Calculated properties

Crystal  Space group  Case  Functional  Remark  Result
AtBrHf$_2$N$_2$  C2/c  -  LAK  doubtful: it includes the strain energy of another functional's geometry  energy of mixing from HfNAt and HfNBr in the Pmmn structure -8.191 meV/atom
Zn7Se4S2Te  Cm  -  PBEsol+D3(BJ)  -  hole mass (harmonic mean over directions) 0.323 m_e
MgGeP2  I-42d  -  r2SCAN+D3(BJ)  -  formation energy -0.40 eV/atom
silicon-III  -  +5.4% shear strain between [001] and [110]  LAK  -  energy relative to the unstrained cell 13.14 meV/atom; shear stress 4.174 GPa
K2Na2Cu4Te3Se  Cm  -  PET-OMAD-S+D3(BJ) (machine-learned potential)  -  formation energy -0.49 eV/atom
Ag$_2$BaSe$_2$  I4$_1$/amd  -  hybrid DFT (HSE06)  -  lowest optical phonon at the zone centre (negative if imaginary) 21.04 cm⁻¹
AgAlTa  I4mm  -  HSE03  -  volume 16.7 Å³/atom
CsF$_6$LiZn  P312  on the lattice of CsLiHgF6  DFT-PBEsol  -  computed band gap 0.00 eV
PbSe$_4$Zn$_3$  R3m  -  DFT (r2SCAN)  -  formation energy -0.70 eV/atom
Al$_3$As$_4$In$_2$Sb  R3m  -  SevenNet-l3i5 (machine-learned potential)  -  volume 27.4 Å³/atom
MnSnF6  R-3  -  DFT-PBEsol  not the ground state  formation energy -2.43 eV/atom
BaC$_8$Sr$_3$  C2  -  DFT (r2SCAN)  -  mean distance from Ba to its 8 nearest neighbours 3.008 Å; mean distance from Sr to its 8 nearest neighbours 2.881 Å
Sc2C  P-3m1  -1% biaxial strain in the (0001) plane  r2SCAN+D3(BJ)-ATM  -  volume 17.5 Å³/atom
monoclinic niobium ditelluride  -  -  optB86b-vdW  -  density of states within about 0.4 eV of the Fermi level 0.427 states/eV per atom
Al2Se2Te  I41md  at 4 GPa  hybrid DFT (HSE06)  -  computed smallest direct gap 3.125 eV
ZrSn2S2Se4  P3m1  -  rVV10  -  lowest optical phonon at the zone centre (negative if imaginary) 19.82 cm⁻¹